| formula | case | method | remark | result |
|---|---|---|---|---|
| gaseous SiMeI2 | name: diiodo(methyl)silicon | CCSD(T)//ωB97X-D3(BJ) | not checked against measurements | IE_v 7.78 eV; AIE 6.95 eV; EA (vertical) 1.72 eV; adiabatic electron affinity Eea 2.64 eV; VDE of the anion 3.19 eV |
| gaseous Si(NH2)(OMe)3 | name: aminotrimethoxysilane | ωB97M-V//ωB97X-D3(BJ) | not checked against measurements | IE_v 9.87 eV; AIE 9.01 eV |